Calculated properties

crystal, system, theory, remark, result
clean (110) facet of W, "reaction WOCl4 → WOCl3* + Cl* at a full inhibitor layer of (dimethylamino)trimethylsilane (bound by SiMe3(NMe2) → SiC5H14N* + ½ H2; 2.0 per nm²), A = 1.48 nm², P = 10 Pa", transition-state theory on rev-vdW-DF2//r2SCAN+rVV10, "not checked against measurements; from a constrained structure, not a true saddle; may include the layer's own decomposition; with estimated vibrations", log10 of the reaction probability at 400 °C 0.0
molybdenum (110) surface with an ordered (2×1) oxygen adlayer in three-fold hollows at half-monolayer coverage, "reaction MoCl5 → MoCl4* + Cl*, A = 1.12 nm², P = 10 Pa", transition-state theory on optB88-vdW//r2SCAN+rVV10, r2SCAN+rVV10 missed its lab check on sticking probabilities; a higher saddle may lie on the way; an upper limit; no saddle was found, log10 of the reaction probability at 250 °C 0.0
clean TiN (100) facet, "reaction Mn(EtCp)2 → C14H17Mn* + H* (by C-H scission, on the surface's metal atoms; Mn(EtCp)2 = bis(ethylcyclopentadienyl)manganese), A = 1.16 nm², P = 10 Pa", transition-state theory on optB88-vdW//r2SCAN+rVV10, r2SCAN+rVV10 missed its lab check on sticking probabilities; crowded by its periodic images; the gas's spin state is unsure; with estimated vibrations, log10 of the reaction probability at 250 °C 0.0
clean (111) facet of Cu, "reaction [C6H5O]* + HfCl4 → Cl* + [C6H5O]HfCl3 at a full inhibitor layer of phenol (bound by phenol → C6H5O* + ½ H2; 4.7 per nm²), less one molecule per cell,, A = 1.48 nm², P = 10 Pa", transition-state theory on rev-vdW-DF2//r2SCAN+rVV10, not checked against measurements; no saddle was found; the products lie above the transition state; with estimated vibrations, log10 of the reaction probability at 250 °C 0.0
amorphous HfO2 with 6.7 OH per 100 Å² of surface, "reaction [C6H5N]H* + Hf(NEtMe)4 → [C6H5N]Hf(NEtMe)3* + HNEtMe (Hf(NEtMe)4 = tetrakis(ethylmethylamido)hafnium) at a full inhibitor layer of aniline (bound by aniline + OH* → C6H6N* + H2O; 4.2 per nm²), less one molecule per cell,, A = 1.19 nm², P = 10 Pa", transition-state theory on optB88-vdW//r2SCAN+rVV10, not checked against measurements; one patch of a glass that a learned potential made; with estimated vibrations, log10 of the reaction probability at 250 °C -5.3
"native oxide of Co metal (wurtzite CoO(0001) model, 5.7 bridging OH groups per nm²)", "reaction C4H9O3P* + H* + H2O → BuPO3H2 + OH* at a full inhibitor layer of butylphosphonic acid (bound by BuPO3H2 → PC4H10O3* + H*; 2.8 per nm²), A = 1.40 nm², P = 10 Pa", transition-state theory on HSE06-D3(BJ)//r2SCAN+rVV10, r2SCAN+rVV10 missed its lab check on layers' densities and losses; a higher saddle may lie on the way; an unconfirmed saddle; with estimated vibrations, log10 of the reaction probability at 250 °C -15.5
"SiOCH model surface of methylated a-SiO2 (2.8 Si-CH3/nm², 1.4 OH/nm²)", "reaction O-H* + Cu(hfac)2 → O-Cu(hfac)* + Hhfac (Cu(hfac)2 = bis(hexafluoroacetylacetonato)copper) at a full inhibitor layer of (dimethylamino)trimethylsilane (bound by SiMe3(NMe2) + H* → SiC3H9* + C2H7N; 0.7 per nm²), A = 1.45 nm², P = 10 Pa", transition-state theory on rev-vdW-DF2//r2SCAN+rVV10, not checked against measurements; no saddle was found; one patch of a glass that a learned potential made; the products lie above the transition state; the slab may have a lower form; with estimated vibrations, log10 of the reaction probability at 250 °C -11.6
non-crystalline Si3N4 with areal densities of 4.3 F and 4.3 NH per square nanometre, "reaction Mo(PhEt)2 → Mo(PhEt)* + PhEt (Mo(PhEt)2 = bis(ethylbenzene)molybdenum), A = 1.16 nm², P = 10 Pa", transition-state theory on r2SCAN+rVV10, "this method missed its lab check on sticking probabilities; a lower path may exist; a structure isn't fully relaxed; an upper limit; from a constrained structure, not a true saddle; its edge-sharing tetrahedra may be unusually reactive; one patch of a glass that a learned potential made; the slab has a lower form; with estimated vibrations", log10 of the reaction probability at 250 °C -18.2